{"formula": "gas-phase ligand exchange between Co(CH2CHCH2)(CO)3 and SiCl4 to form CoCl(CO)3 and SiCl3CH2CHCH2", "xc": "PBE0-D3(BJ)//ωB97X-D3(BJ) (ωB97X-V for some structures)", "remark": "not checked against measurements", "enthalpy change at 298 K from the separated reactants to the singlet activated complex of step 2 of 2 [kJ mol⁻¹]": 175.7}
{"formula": "gas-phase ligand exchange Ta(N(CH3)2)5 + AlH(CH3)2 → TaH(N(CH3)2)4 + Al(N(CH3)2)(CH3)2", "xc": "PBE0-D3(BJ)//ωB97X-D3(BJ)", "remark": "not checked against measurements", "enthalpy change at 298 K from the separated reactants to the singlet activated complex of step 2 of 2 [kJ mol⁻¹]": -126.8}